Within DFT-r2SCAN, a neutral Cl vacancy in Sr2CuO2Cl2 in I4/mmm (35-atom cell) is found to have a mean outward shift of the defect site's first shell of neighbours of -0.025 Å and a largest shift of a host atom of 0.129 Å.

Within r²SCAN+D3(BJ), a neutral Sn-on-Nb antisite (site 1 of 2) in SnHfNb2S8 in P2/m (24-atom cell) is found to have a mean outward shift of the defect site's first shell of neighbours of 0.072 Å and a largest shift of a host atom of 0.103 Å.